DFT results

r2SCAN-D4//ωB97X-D3(BJ) run on gas-phase dissociation AlMe2(tBu) → AlMe(tBu) + CH3 (remark: not checked against measurements) finished: bond dissociation energy at 0 K = 3.23 eV
PBEsol ΔSCF on HSE06 geometries run on SiO2 on the polar faces of 4H-SiC (model 3), Si atom (bonded to 1 F at 1.60 Å and 3 C at 1.87 to 1.89 Å; bonded to the added F; 0.7 Å into the 4H-SiC from the interface at the Si face (0001) of 4H-SiC) at a Si dangling bond (backed by three C) with added F (charge 0; 0.1 Å into the amorphous SiO2 from the interface at the Si face (0001) of 4H-SiC) in a stack (remark: atoms' shifts narrowly missed their lab check; one small model of the interface; the frozen core made Si's shifts 12% too large in test molecules) finished: Si 2p core-level shift relative to the mean binding energy inside defect-free 4H-SiC = 0.73 eV, initial-state contribution to the Si 2p core-level shift relative to the mean line position inside defect-free 4H-SiC = 0.35 eV, core-hole relaxation contribution to the Si 2p chemical shift vs. the defect-free 4H-SiC interior average = 0.38 eV
a collision-limit estimate on ωB97M-V//PBE0-D3(BJ) run on gas-phase reaction WOCl4(SMe2) → WOCl4 + Me2S (remark: not checked against measurements) finished: upper-limit estimate of log10(k_∞ / s⁻¹) at T = 200 °C = 10.4, upper-limit estimate of log10(k_∞ / s⁻¹) at T = 300 °C = 11.7, upper-limit estimate of log10(k_∞ / s⁻¹) at T = 400 °C = 12.7
optB88-vdW//rev-vdW-DF2 run on dissociation step *MoO(OH)Br2 → *MoOBr2 + *OH on the (321) facet of Mo (remark: the same calculation in rev-vdW-DF2 missed its lab check; further bonds break past the saddle) finished: E_a from the adsorbed reactant = 0.29 eV
r2SCAN+rVV10 run on substitutional titanium at the Hf site in the 180° polarization domain wall lying on (010) in Pca2_1 HfO2, with the tetragonal pattern reversed and the polar layers in register, which is locally Pbca, charge 0, defect at (0, 0, 0) of the non-polar parent's cell, one defect per 53 Å² of wall, wall moving with oxygen crossing the cation plane (remark: not checked against measurements) finished: energy barrier for the domain wall to step through the defect in the easier direction = 0.721 eV, energy barrier for the domain wall to step through the defect in the harder direction = 0.736 eV, overall migration barrier of the domain wall past the defect in the easier direction = 0.874 eV, largest overall uphill energy for the domain wall to get past the defect, harder of the two directions = 0.875 eV, ΔE‡ for motion of the undefected domain wall, same area of wall = 0.826 eV
r2SCAN+rVV10 run on bare W(110), C atom (in C4H9S; bonded to 2 H, C and S) of reacted BuSH (split into C4H9S (on W) and H (on W)), coverage 0.88 per nm² (remark: other products may be lower) finished: r(C-H) = 1.09 Å, bonded C–C distance = 1.52 Å, r(C-S) = 1.85 Å, z − z(top heavy atom of the adsorbate-free surface) = 3.6 Å
CCSD(T)//ωB97X-D3(BJ) run on gas-phase dissociative ionization e⁻ + AlMe2(SH) → AlMe(SH) + CH3⁺ + 2 e⁻ (remark: not checked against measurements) finished: thermodynamic threshold (T = 0 K) = 13.33 eV
LC-ωPBE-D3(BJ)/SMD//B3LYP-D4 run on aqueous cleavage of the Si-N bond of Si(OH)3-NHSiH3 (a cluster model of silicon nitride) by water (helped by acetic acid), 3 further explicit waters, etchant at 1 mol/L, associative path (remark: this method missed its lab check; in ωB97M-V/SMD it lies below a neighboring minimum, so is no barrier from that side) finished: Gibbs free energy of the second transition state (H transfer) relative to the separated reactants at 25 °C = 18.0 kJ/mol
r2SCAN+rVV10 run on unsupported (-111) nanosheet comprising 10 cationic layers of m-ZrO2 (P21/c), bare (remark: the same calculation in HSE06 missed its lab check; the k-mesh can miss a band edge) finished: bulk-referenced ionization potential (average of the two surfaces) = 7.17 eV
r2SCAN run on Σ33 (118)[1-10] symmetric tilt grain boundary in fcc Cu (remark: may include another fault beside the boundary; a lower structure may exist; may depend on the cell's size) finished: minimum Cu–Cu separation = 2.38 Å
transition-state theory with Eckart tunneling on ωB97M-V//ωB97X-D3(BJ) run on gas-phase reaction HfCpCl3 + SiH3OSiOSiH3 → Hf(SiCl(OSiH3)2)CpCl2, second reactant: a molecular model of a twofold Si, which is a silylene; surface modeled: silica (remark: not checked against measurements; another of the model's groups binds in the highest saddle, which may lie too low; overstated, as the saddle lies below the reactants) finished: common logarithm of the limiting high-pressure reaction probability per collision at 100 °C = -3.1, common logarithm of the limiting high-pressure reaction probability per collision at 200 °C = -4.2, common logarithm of the limiting high-pressure reaction probability per collision at 300 °C = -4.8, common logarithm of the limiting high-pressure reaction probability per collision at 400 °C = -5.3
transition-state theory on optB88-vdW//r2SCAN+rVV10 run on a-Si3N4 with 4.3 NH2/nm² and 4.3 NH/nm², methoxo(methyl)bis(methylcyclopentadienyl)hafnium adsorbed, 1.16 nm² cell (remark: not checked against measurements; one patch of a glass that a learned potential made; the slab has a lower form) finished: Arrhenius parameter E_a of molecular desorption at 250 °C = 1.13 eV, 150 °C rate constant for desorption as the intact molecule, as log10(k/s⁻¹) = 6.3, 250 °C rate constant for desorption as the intact molecule, as log10(k/s⁻¹) = 8.8, 350 °C rate constant for desorption as the intact molecule, as log10(k/s⁻¹) = 10.6, 450 °C rate constant for desorption as the intact molecule, as log10(k/s⁻¹) = 11.8
rev-vdW-DF2 run on C2H2 adsorbed on Rh(111) precovered with 23.8 B per nm², 1.01 nm² cell (remark: the surface itself rearranges; the layer rearranges into a lower form than its reference; the layer has a lower arrangement that the search missed) finished: net Bader charge of the adsorbate = -1.25 e, adsorption-induced work function shift Δφ = -0.34 eV, highest adsorbate normal-mode frequency (harmonic approximation) = 3042 cm^-1
PBEsol run on Hf-alloyed SrTiO3 perovskite with 1 Hf on the Ti sublattice per 4 formula units, (001) film clamped to the lattice of SrRuO3, space group P1, pseudocubic axes a ≤ b, single domain at 0 K and fixed strain (remark: the same calculation in r2SCAN+rVV10 missed its lab check; functionals give different space groups; for one orientation of the dopants; the cell is polar, so this may be a frozen ferroelectric's response; omits the quantum motion that keeps real SrTiO3 non-polar) finished: large-signal out-of-plane permittivity over ±1 MV/cm = 44.7, P_ind normal to the film (E = 1 MV/cm, stiffer sense) = 3.66 μC/cm², stored energy density U (E = 1 MV/cm, out of plane, stiffer polarity) = 1.81 J/cm³
r2SCAN+rVV10 on r2SCAN geometries run on rhodium interstitial in hydrogenated silicon nitride glass (SiN:H), 20 at.% hydrogen, charge 0, mean over cells (remark: not checked against measurements; the glass is a bond-switching model; the guest binds to a flaw of the glass in some cells) finished: migration barrier over 10 Å from the lowest-energy site = 2.32 eV
transition-state theory on r2SCAN+rVV10 run on AlN(0001) fully covered by NH2 and NH3 in a 3:1 ratio, one per top Al site, reaction N-H* + Mo(MeCp)(CO)2(NO) → N-Mo(CO)2(NO)* + MeCpH (Mo(MeCp)(CO)2(NO) = dicarbonyl(methylcyclopentadienyl)(nitrosyl)molybdenum), 1.00 nm² cell, gas at 10 Pa (remark: this method missed its lab check on sticking probabilities; a higher saddle may lie on the way; the polar slab has an unscreened field; with estimated vibrations) finished: log10 of the pre-exponential factor for the reaction from the adsorbed state in s⁻¹ at 250 °C = 12.8, log10 of the first-order rate constant for reaction of the adsorbed species, in s⁻¹, at 250 °C = -15.0
r2SCAN run on zincblende Ge0.5Si0.5 (F-43m, cubic), substitutional palladium impurity at the germanium site finished: shortest Pd–Si separation, defect charge 0 = 2.31 Å, displacement of Pd from the lattice site in charge state 0 = 0.22 Å, shortest Pd–Si separation, defect charge -1 = 2.31 Å, displacement of Pd from the lattice site in charge state -1 = 0.18 Å, shortest Pd–Si separation, defect charge -2 = 2.28 Å, displacement of Pd from the lattice site in charge state -2 = 0.09 Å
RPBE run on single cobalt adatom on cobalt (0001) with a quarter-monolayer iodine coverage (remark: the same calculation in r2SCAN+rVV10 missed its lab check on metal adatoms; the added element's arrangement is assumed) finished: adsorption energy relative to the free atom (negative = bound) = -3.304 eV
harmonic transition-state theory on rev-vdW-DF2 run on CH2OH dissociation into CH2 and OH on the Al-terminated (110) surface of γ-TiAl (remark: this method missed its lab check on barriers) finished: log₁₀ of the forward rate constant k_f (s⁻¹) at 200 °C = 8.8, log₁₀ of the forward rate constant k_f (s⁻¹) at 300 °C = 9.5, log₁₀ of the forward rate constant k_f (s⁻¹) at 400 °C = 10.0, log10 of the reverse rate constant in s⁻¹ at 300 °C, per site at unit coverages = -7.4
B2GP-PLYP-D3(BJ)//ωB97X-D3(BJ) run on dissociation of an isolated GeClI molecule into GeCl and I⁻ upon capture of a free electron (remark: not checked against measurements) finished: thermodynamic threshold (T = 0 K) = -0.12 eV
r2SCAN on r2SCAN+rVV10 geometries run on slab model of the antipolar orthorhombic Pbca HfO2 (100) surface (free-standing, 6 cation layers), indexed on a 10.0 × 5.2 × 5.0 Å cell, with 1 H2O taken up on each face per 26 Å² cell (remark: the same calculation in r2SCAN+rVV10 missed its lab check) finished: surface energy (mean of both faces, relative to the crystal and free H2O at 0 K) = 0.90 J/m², ΔE per adsorbed H2O with respect to the clean film (negative when adsorption is favored) = -1.989 eV
scalar-relativistic r2SCAN run on isolated Pt⁰–Pb⁰ atom pair, lowest electronic state found, positive if the Pb end is positive finished: dipole moment function μ(R) at R = 1.6 Å = 0.63 D, dipole moment function μ(R) at R = 1.8 Å = 0.88 D, dipole moment function μ(R) at R = 2 Å = 1.39 D, dipole moment function μ(R) at R = 2.2 Å = 2.04 D
PBE0-D3(BJ) on r2SCAN+rVV10 geometries run on LaAlO3 in non-crystalline form, reaction La-O + NH3 → La-NH2 + H-O of one molecule with one La-O bond, at one 2.33 Å bond picked as typical, with the attacked La bonded to 7 O, and the leaving O to 1 Al and 2 La at angles of 98° and 131° to the bond (remark: the same calculation in r2SCAN+rVV10 missed its lab check on reaction energies; a learned potential made the glass; other bonds change too; the search is unsure in glasses with a metal) finished: ΔE_rxn (vs. free molecule + empty glass, negative = favourable) = 1.23 eV
r2SCAN+rVV10//rev-vdW-DF2 run on surface reaction Al(C2H5)2* + TaCl5* ⟶ Al(C2H5)2Cl* + TaCl4* on the Al-terminated Al3Ta(110) slab (remark: this method puts whole depositions too far uphill; the program warned about an electronic state) finished: reaction energy for separately adsorbed reactants and products = -1.44 eV
RPBE//r2SCAN+rVV10 run on periodic bulk crystal of NiCl2 (R-3m), etch reaction NiCl2(s) + 2 HI(g) → NiI2(g) + 2 HCl(g) (remark: only r2SCAN+rVV10 has a lab check's verdict) finished: ΔE_rxn per atom removed (overall reaction) = 0.32 eV
binary-encounter-Bethe (BEB) theory on Hartree-Fock orbitals with an ωB97M-V threshold run on gaseous SnCl3(NEtMe), name: trichloro(ethylmethylamido)tin (remark: not checked against measurements) finished: maximum of the total ionization cross section σ_ion(E) for electron collisions = 21.8 Å², electron energy at which the ionization cross section peaks = 73 eV
r2SCAN+rVV10 run on monoclinic (P21/c) ZrO2 with Si on 3.12% of the cation sites and uncompensated vacancies on 1.56% of the O sites, stress-free, one quasi-random Zr31SiO63 cell finished: monoclinic β angle = 99.2 deg, unit-cell volume per cation site = 34.94 Å^3
ωB97M-V//r2SCAN+rVV10 run on F adatom on amorphous Al2O3 with 7.2 OH/nm², coverage 0.90 per nm² (remark: not checked against measurements; one small patch, and a learned potential made the glass; the surface is metastable, as it has a lower form; a bond of the surface opens) finished: binding energy to the surface (negative if bound) = -2.16 eV, adsorption energy relative to ½ F2 = -1.34 eV
HISS run on F dopant at the O site of amorphous In-Ga-O with cation ratio In:Ga = 1:2, at an O site originally bonded to Ga at 1.85 Å, In at 2.12 Å, In at 2.19 Å, Ga at 2.21 Å (remark: a learned potential made the glass; not checked against measurements; one site in one model; the ion has left its site, so it's more like an interstitial near a neutral vacancy) finished: trap depth E_c − E_t (1+/1−) = -0.27 eV
HSE06 ΔSCF on r2SCAN geometries run on amorphous multicomponent oxide with In, Ga and Zn cations in a mole ratio of 2:2:1, nearest metal to an H on metal at interstitial H (charge -1) (remark: not checked against measurements; a learned potential made the glass; some sites aren't minima in HSE06; some sites include a lasting rearrangement of the glass; most sites probably have a lower form) finished: 1σ scatter in ΔE_B(In 3d) over 15 sites where the atom is In = 0.27 eV
optB88-vdW//rev-vdW-DF2 run on formation of COH* and an adsorbed hydrogen atom from CHOH* on silicon-terminated C49-type TiSi2(021) (Miller indices for a < c < b) (remark: not checked against measurements) finished: reaction energy for separately adsorbed reactants and products = 0.03 eV
HSE06 run on D019 MoRh3 (P63/mmc) (remark: not checked against measurements; this method has a lower state, which isn't used) finished: specific Sharvin conductance, (0001) plane = 0.843 ×10¹⁵ S/m², specific Sharvin conductance, (10-10) plane = 0.696 ×10¹⁵ S/m², specific Sharvin conductance, (11-20) plane = 0.702 ×10¹⁵ S/m², specific Sharvin conductance, (10-11) plane = 0.849 ×10¹⁵ S/m², direction-averaged specific Sharvin conductance = 0.793 ×10¹⁵ S/m²